Computed values

SCAN predicts that ScRhPtAu (space group Pmmm) (remark: doubtful: it includes the strain energy of another functional's geometry) has an enthalpy of formation of -0.92 eV per atom.
LDA gives MgAgInAl (space group Cm) (on the lattice of MgAgInGa) a theoretical bandgap energy of 0.00 eV.
TM gives Cu4SSe7Si2Zn2 (space group Pm, No. 6) a hole effective mass (harmonic mean over directions) of 0.439 m0.
PBEsol gives Cu4InMg (space group F-43m, No. 216) a near-Fermi-level density of states (DOS, window half-width ≈ 0.2 eV) of 0.447 states/eV per atom.
LDA+SOC predicts that AlGaPSb (space group P-4m2, No. 115) (under 1.5 GPa pressure) (remark: doubtful: the gap is so narrow that the bands may be crossed or inverted) has a theoretical direct gap E_g,dir of 0.132 eV.
PBEsol predicts that F6NaRb2Zn (space group Fm-3m, No. 225) (in the K2NaZnF6 lattice) has a theoretical bandgap energy of 0.00 eV.
mTASK predicts that GaHf2Pt2Sb (space group I-42d, No. 122) has a theoretical direct gap E_g,dir of 1.365 eV.
LDA gives Ca4TeSBr2 (space group P2/m) a near-Fermi-level density of states (DOS, window half-width ≈ 0.4 eV) of 0.461 states/eV per atom and a frequency of the highest optical mode at Γ in the computed cell of 271.0 cm-1.
PBEsol predicts that Zr4Cr (space group R-3m) has a bulk modulus of 110 GPa.
r2SCAN+D3(BJ)-ATM gives ILi6O5P (space group F-43m, No. 216) (remark: without LO-TO splitting) an ω_max(Γ) of 1026 cm-1.
r2SCAN gives Al3PdRh2 (space group P-3m1, No. 164) a near-Fermi-level density of states (DOS, window half-width ≈ 0.4 eV) of 0.473 states/eV per atom.
HSE06+D3(BJ) gives HfO2 (space group P-3m1, No. 164) a lowest optical phonon frequency at Γ (imaginary shown as negative) of 295.4 cm-1.